First-principles data

At the r2SCAN+rVV10 level, C10H13NO [P2_1] shows a cell volume per atom of 9 A^3/atom.